When the Ba-Mg-Ni-In compound BaMg2NiIn (P4/mmm) is calculated with r2SCAN, the local magnetic moment on Ba is 0.16 μB and the local magnetic moment on Ni is 0.24 μB.